Q: What does r2SCAN+D3(BJ) give for hydrogen bromide (I4mm, No. 107)?
A: The energy relative to the Cmc21 phase is 33.42 meV/atom.

Q: What does rev-vdW-DF2 give for alpha-SnO (P4/nmm)?
A: The energy relative to the Cmc21 phase is -118.6 meV/atom.

Q: What does SevenNet-l3i5 (machine-learned potential) give for nickel arsenide (F-43m, No. 216) (remark: doubtful)?
A: The energy relative to the Cmc21 phase is 278.8 meV/atom.

Q: What does PET-MAD-S 1.6 (machine-learned potential) give for BiPd (P21/c, No. 14)?
A: The energy relative to the Cmc21 phase is -3.46 meV/atom.